r2SCAN gives a neutral Ba-site vacancy (next to 7 Ba and 1 Sr) in Ba8Sr2Ca [P-1] (33-atom cell, from the pure elements) a formation energy of 0.89 eV.

r2SCAN gives TiCoNi2Al2(010) [Cmmm] (12.4 Å film) a work function of 4.89 eV.

HSE06 gives K3AgH4 [Imm2] an electron effective mass of 0.70 electron masses.

When Nb3Ge (phase not stated) is measured, the band gap is 0 eV (a metal, no gap). r2SCAN+D3(BJ)-ATM predicts that niobium-germanium [Cmcm] has a calculated band gap of 0.00 eV.

r2SCAN gives Rb2Al2As2O [P-1] a calculated band gap of 2.31 eV.

SevenNet-0 (machine-learned potential) gives Zr4TaC4 [I4/m] a formation energy of -0.76 eV per atom.

MACE-MPA-0 (machine-learned potential) predicts that MnCo2Pt5 [Fmm2] has a formation energy of -0.14 eV per atom.

v2-sregTM gives hafnium nitride [P-62m] a density of states within about 0.4 eV of the Fermi level of 0.510 states/eV per atom.